Crystal; Symmetry; Case; Functional; Remark; Result
4H-SiC; -; Au substituting for Si (Au(Si)), 4H polytype, charge -1, spin 1, on the hexagonal site of Si, about Cs symmetry, nucleus: C with 3 Si at 1.82 to 1.85 Å and 1 Au at 2.13 Å, 2.13 Å from the atom with the most spin; r2SCAN on HSE06 geometries; "the ground state is unsure; in a test radical the isotropic part was over 25% off the all-electron value"; "isotropic HFCC for ¹³C 25.9 MHz; b(¹³C) (where A∥ = a + 2b) 13.7 MHz"
C; Fd-3m; Os on C's site, charge +1, spin 1/2, about D2d symmetry, nucleus: C with 4 C at 1.53 to 1.54 Å, 5.05 Å from the atom with the most spin, mean of 4 alike; DD-PBE0 on HSE06 geometries; -; "isotropic HFCC for ¹³C 2.34 MHz; b(¹³C) (where A∥ = a + 2b) 0.43 MHz; N↑ − N↓ in the atom's Voronoi cell 0.003 electrons"